Compound  Space group  System  Theory  Remark  Substitution energy E_sub [eV]
Ta2TiC3  P-3m1  B substituting for C (next to 3 Ta and 3 Ti), 1 in 12  PBE  -  0.39
AlZnScO4  R3m, no. 160  Hg_{Al}, 1 in every 4 substituted  SevenNet-0 (machine-learned potential)  -  8.06
PbSn3In4  I-42m, no. 121  Al_{Pb}, 1 in every 4 substituted  PBEsol  -  0.36
HgReO3  Pm-3m  In substituting for Re, 1 in 8  r²SCAN  doubtful  -0.29
MnFe2Al  Immm  Ga substituting for Al, under +0.75% of biaxial strain in the (100) plane ({110} on the underlying cubic axes), 1 in 8  PBEsol  -  0.36
AlGa5As6  P3m1, no. 156  Hg_{Ga} (site 5 of 5), 1 in every 15 substituted  PET-OMAD-S (machine-learned potential)  -  1.26
pyrite-type CdS2  -  Br_{S}, 1 in every 16 substituted  SevenNet-l3i5 (machine-learned potential)  -  0.07
CrSiTe3  R-3  I substituting for Te, 1 in 18  MACE-MPA-0 (machine-learned potential)  doubtful: it includes the strain energy of another functional's geometry  0.29
Zr2Hf2Si4Se3S  Cm, no. 8  Ni_{Si}, 1 in every 16 substituted  r2SCAN+rVV10  doubtful: it includes the strain energy of another functional's geometry  1.51
glaserite-type NaK3Se2O8  -  Te_{Se}, 1 in every 6 substituted  r²SCAN  doubtful  0.27
HgCd2STe2  P3m1  I substituting for Te (next to 1 Cd and 3 Hg), 1 in 8  r²SCAN  doubtful  0.21
ordered TiSi0.75Ge0.25  Fmmm, no. 69  Sb_{Ge}, 1 in every 4 substituted  WC  doubtful: it includes the strain energy of another functional's geometry  1.06
ZrSnSe4  -  Sb substituting for Sn in a sheet, 1 in 6  PBEsol  -  0.22
YAl2 (yttrium dialuminide)  Fd-3m, no. 227  Zr_{Y}, 1 in every 8 substituted  r²SCAN  -  0.21
ordered Ga0.5Al0.5P  P-4m2, no. 115  Si_{Ga}, 1 in every 8 substituted  PBEsol  doubtful  1.25
SnZrHfS6  P3m1, no. 156  Bi_{Zr}, 1 in every 4 substituted  r2SCAN+rVV10  doubtful: it includes the strain energy of another functional's geometry  5.55